Simulation summary

We ran rev-vdW-DF2 on SiH3SiHSiH3 adsorbed on Si-terminated NbSi2(10-12) precovered with 5.2 I per nm² (1.53 nm² cell) (remark: this method missed its lab check on clean surfaces; the surface itself rearranges; the layer rearranges into a higher form than its reference, and a lower one may exist; an adsorbed state may be short-lived) and found that its adsorption energy difference from the bare surface (positive if weaker) is 1.05 eV.
We ran RPBE//rev-vdW-DF2 on SiHI2 adsorbed on Ni/Si-terminated NiSi(111) precovered with 1.3 iPr-amd per nm² (1.54 nm² cell, iPr-amd: N,N'-diisopropylacetamidinate) (remark: the same calculation in rev-vdW-DF2 missed its lab check on clean surfaces; an adsorbed state may be short-lived; the clean surface's cell may differ in width) and found that its adsorption energy difference from the bare surface (positive if weaker) is 0.99 eV.
We ran r2SCAN+rVV10//rev-vdW-DF2 on MoI4 adsorbed on Si-terminated tetragonal MoSi2(112) precovered with 4.0 N(CH3)2 per nm² (1.24 nm² cell) (remark: the same calculation in rev-vdW-DF2 missed its lab check on clean surfaces; it may split as it lands; an adsorbed state may be short-lived; it binds differently on the clean surface) and found that its adsorption energy difference from the bare surface (positive if weaker) is 2.73 eV.
When Rh(EtCp)(CO)2 adsorbed on Rh(111) precovered with 10.2 O per nm² (1.57 nm² surface supercell) is calculated with optB88-vdW//rev-vdW-DF2 (remark: the same calculation in rev-vdW-DF2 missed its lab check on clean surfaces; it may split as it lands), the adsorption energy difference from the bare surface (positive if weaker) is 0.91 eV.